crystal, system, method, Eckart tunneling factor at the highest transition state (100 °C), Eckart tunneling factor at the highest transition state (200 °C), Eckart tunneling factor at the highest transition state (300 °C), Eckart tunneling factor at the highest transition state (400 °C)
gas-phase reaction Cu(acac)2 + Zn(C2H5)2 → Cu(C2H5)(acac) + Zn(C2H5)(acac), acac: acetylacetonate, ωB97M-V//ωB97X-D3(BJ), 1, 1, 1, 1